W3MoC4 in No. 44, under uniaxial strain of -0.75% in the [100] direction by PBEsol → electronic density of states near the Fermi level (within about 0.2 eV) 0.162 states/eV per atom, energy relative to the unstrained structure 1.296 meV atom⁻¹, uniaxial stress (tension positive) -4.565 GPa
YPdIn in No. 216 by r²SCAN → average volume per atom 24 Å³/atom
Ge11Si in No. 8, -1% isotropic strain within the (010) plane by optB86b-vdW (remark: doubtful: the gap is so narrow that the bands may be crossed or inverted) → computed band gap 0.1 eV
GeZrO4 in No. 14 by HSE06@PBE → computed band gap 4.1 eV